Formula & Case & Theory & Remark & Result \\
\hline
OSG (SiCOH) with two methyl groups per three Si atoms (modeled as Si₂₇C₁₈O₄₅H₅₄) & one CO molecule & PBE0-D3(BJ) on r2SCAN+rVV10 geometries & not checked against measurements; the glass is a bond-switching model; in some cells a lower path may be missing, or the top is approximate, as no saddle converged, or one of the path's saddles is unconfirmed, so the barrier may be too low & median of E_TS − E_gas for permeation over 5 cells (TS: highest point of the easiest path through the glass, gas: free-gas reference state) 0.15 eV; median diffusion barrier over 5 cells (highest point on the lowest-barrier path through the glass, relative to the lowest-energy site) 0.40 eV \\
HfO₂ glass & one Ar atom, single-cell bottleneck in a ring containing 5 hafnium and 5 oxygen atoms, center-to-nearest-atom distance 1.35 Å in the pristine glass, closest approach 2.39 Å between Ar and O & r2SCAN+rVV10 & not checked against measurements; a learned potential made the glass; bonds of the glass change; a lower path may be missing & activation energy for permeation, from the gas phase to the top of the easiest path through the glass 6.86 eV; diffusion barrier (highest point on the lowest-barrier path through the glass, relative to the lowest-energy site) 5.28 eV; permeation-barrier zero-point correction ΔE_ZPE 0.04 eV \\
low-k organosilicate glass (SiCOH) with a 1:3 CH3:Si ratio (Si₃₀C₁₀O₅₅H₃₀ supercell) & one Cl2 molecule, at the migration bottleneck of one glass model, centred 1.67 Å from the nearest atom before gas insertion, tightest contact 2.56 Å from guest Cl to host H & PBE0-D3(BJ) on r2SCAN+rVV10 geometries & not checked against measurements; the glass is a bond-switching model; the top is approximate, as no saddle converged & activation energy for permeation, from the gas phase to the top of the easiest path through the glass -0.08 eV; diffusion barrier (highest point on the lowest-barrier path through the glass, relative to the lowest-energy site) 0.38 eV \\
amorphous SiOCN with 11% H (modelled as Si40O40N18C10H14) & one N2 molecule, at one cell's bottleneck, in a ring of 9 Si, 2 C, 4 N and 3 O atoms, centred 1.93 Å from the nearest atom of the undisturbed glass, closest contact N to H 2.42 Å & r2SCAN+rVV10 & not checked against measurements; the glass is a bond-switching model; for the intact gas, which may also react with the glass & activation energy for permeation, from the gas phase to the top of the easiest path through the glass 1.07 eV; diffusion barrier (highest point on the lowest-barrier path through the glass, relative to the lowest-energy site) 1.40 eV; permeation-barrier zero-point correction ΔE_ZPE 0.05 eV \\
amorphous organosilicate dielectric (SiCOH) containing one -CH3 group per silicon atom (simulated as Si₂₂C₂₂O₃₃H₆₆) & one Ar atom, at the migration bottleneck of one glass model, centred 2.17 Å from the nearest atom before gas insertion, tightest contact 2.64 Å from guest Ar to host H & PBE0-D3(BJ) on r2SCAN+rVV10 geometries & not checked against measurements; the glass is a bond-switching model & activation energy for permeation, from the gas phase to the top of the easiest path through the glass 0.31 eV; diffusion barrier (highest point on the lowest-barrier path through the glass, relative to the lowest-energy site) 0.48 eV \\
amorphous SiO2 & one H2O molecule & r2SCAN on r2SCAN+rVV10 geometries & the same calculation in r2SCAN+rVV10 missed its lab check on average over such films; a learned potential made the glass; in some cells what the saddle joins is unconfirmed, or the barrier is only a lower bound for its path, or the gas only turns or shifts at the saddle, or one of the path's saddles is unconfirmed, so the barrier may be too low, or the top is approximate, as no saddle converged, or a lower path may be missing & median of E_TS − E_gas for permeation over 5 cells (TS: highest point of the easiest path through the glass, gas: free-gas reference state) 0.31 eV; median diffusion barrier over 5 cells (highest point on the lowest-barrier path through the glass, relative to the lowest-energy site) 0.63 eV \\
amorphous SiO₂ with one OH group per six Si atoms (Si₃₆O₇₅H₆ model) & one Kr atom, bottleneck of one cell, ring atoms: 10 Si and 10 O, center to nearest atom of unperturbed glass: 0.55 Å, shortest contact: 2.52 Å for Kr–H & r2SCAN+rVV10 & not checked against measurements; the glass is a bond-switching model & activation energy for permeation, from the gas phase to the top of the easiest path through the glass 2.22 eV; diffusion barrier (highest point on the lowest-barrier path through the glass, relative to the lowest-energy site) 2.51 eV; permeation-barrier zero-point correction ΔE_ZPE 0.02 eV \\
Si₄O₅N₂ glass & one Kr atom, bottleneck of one cell, ring = 7 Si + 3 N + 4 O, d(bottleneck center–nearest atom) = 2.1 Å in the unperturbed host, guest–host d_min = 2.56 Å for Kr···O & r2SCAN on r2SCAN+rVV10 geometries & not checked against measurements; a learned potential made the glass & activation energy for permeation, from the gas phase to the top of the easiest path through the glass 3.83 eV; diffusion barrier (highest point on the lowest-barrier path through the glass, relative to the lowest-energy site) 3.39 eV \\
fluorosilicate glass (SiOF) with 7% F (modelled as Si36F8O68) & one NH3 molecule, at one cell's bottleneck, in a ring of 8 Si and 8 O atoms, centred 2.28 Å from the nearest atom of the undisturbed glass, closest contact H to O 2.07 Å & PBE0-D3(BJ) on r2SCAN+rVV10 geometries & not checked against measurements; the glass is a bond-switching model & activation energy for permeation, from the gas phase to the top of the easiest path through the glass 0.15 eV; diffusion barrier (highest point on the lowest-barrier path through the glass, relative to the lowest-energy site) 0.75 eV \\
organosilicate glass (SiCOH) with 25% of its bridges as Si-CH₂-Si (Si₃₂C₁₆O₄₈H₃₂ model) & one CH4 molecule, at the bottleneck of a single glass model, ring made of 10 Si, 3 C and 7 O, centered 1.65 Å from the nearest atom of the undeformed glass, closest gas–glass pair H–H at 1.86 Å & r2SCAN+rVV10 & not checked against measurements; the glass is a bond-switching model & activation energy for permeation, from the gas phase to the top of the easiest path through the glass 1.30 eV; diffusion barrier (highest point on the lowest-barrier path through the glass, relative to the lowest-energy site) 1.65 eV; permeation-barrier zero-point correction ΔE_ZPE 0.12 eV \\
HfSiO₄ glass & one Ar atom, bottleneck of one cell, ring = 2 Hf + 6 Si + 8 O, d(bottleneck center–nearest atom) = 1.48 Å in the unperturbed host, guest–host d_min = 2.48 Å for Ar···O & PBE0-D3(BJ) on r2SCAN+rVV10 geometries & not checked against measurements; a learned potential made the glass; bonds of the glass change & activation energy for permeation, from the gas phase to the top of the easiest path through the glass 1.47 eV; diffusion barrier (highest point on the lowest-barrier path through the glass, relative to the lowest-energy site) 1.76 eV \\
a-SiCN:H with 21 at.% H (modeled as Si₄₆N₃₂C₂₆H₂₈) & one NH3 molecule & rev-vdW-DF2 on r2SCAN+rVV10 geometries & not checked against measurements; the glass is a bond-switching model; for the intact gas, which may also react with the glass; in some cells one of the path's saddles is unconfirmed, so the barrier may be too low, or a lower path may be missing, or counted from a lower form of the glass & median of E_TS − E_gas for permeation over 5 cells (TS: highest point of the easiest path through the glass, gas: free-gas reference state) 2.02 eV; median diffusion barrier over 5 cells (highest point on the lowest-barrier path through the glass, relative to the lowest-energy site) 2.46 eV \\
amorphous SiC:H dielectric whose H atomic fraction is 42% (represented by Si₄₀C₄₄H₆₀) & one CO molecule, bottleneck of the migration path in one cell (ring of 12 Si, 12 C), centred 1.31 Å from the nearest unperturbed host atom, with a shortest contact of 2.06 Å between C and H & r2SCAN+rVV10 & not checked against measurements; the glass is a bond-switching model; for the intact gas, which may also react with the glass & activation energy for permeation, from the gas phase to the top of the easiest path through the glass 1.89 eV; diffusion barrier (highest point on the lowest-barrier path through the glass, relative to the lowest-energy site) 1.63 eV; permeation-barrier zero-point correction ΔE_ZPE 0.05 eV \\
PSG with a cation fraction P/(P + Si) of 1/9 (model Si₃₂P₄O₇₄) & one H2O molecule, bottleneck of one cell, ring = 8 Si + 1 P + 9 O, d(bottleneck center–nearest atom) = 2.15 Å in the unperturbed host, guest–host d_min = 1.78 Å for H···O & r2SCAN+rVV10 & not checked against measurements; the glass is a bond-switching model & activation energy for permeation, from the gas phase to the top of the easiest path through the glass 0.13 eV; diffusion barrier (highest point on the lowest-barrier path through the glass, relative to the lowest-energy site) 0.81 eV; permeation-barrier zero-point correction ΔE_ZPE 0.11 eV \\
Si₅₂N₅₆H₁₆ model of Si-rich a-SiN:H with 13% hydrogen content & one H2O molecule & PBE0-D3(BJ) on r2SCAN+rVV10 geometries & not checked against measurements; the glass is a bond-switching model; for the intact gas, which may also react with the glass; may be too low, as a cell with no path isn't counted & barrier to permeation (highest point of the easiest path through the glass, relative to the free gas, median from one cell) 4.18 eV; barrier to diffusion (highest point of the easiest path through the glass, relative to the lowest site, median from one cell) 4.75 eV \\
amorphous silicon oxycarbide with 9% C and no H (modelled as Si42C10O64) & one N2 molecule, at one cell's bottleneck, in a ring of 6 Si, 1 C and 5 O atoms, centred 1.73 Å from the nearest atom of the undisturbed glass, closest contact N to O 2.29 Å & r2SCAN+rVV10 & not checked against measurements; the glass is a bond-switching model; for the intact gas, which may also react with the glass & activation energy for permeation, from the gas phase to the top of the easiest path through the glass 2.81 eV; diffusion barrier (highest point on the lowest-barrier path through the glass, relative to the lowest-energy site) 3.12 eV; permeation-barrier zero-point correction ΔE_ZPE 0.07 eV \\